| Crystal | Symmetry | Functional | ΔHf [eV per atom] |
|---|---|---|---|
| Al3GaP2As2 | P3m1, #156 | PET-OMAD-S (machine-learned potential) | -0.5 |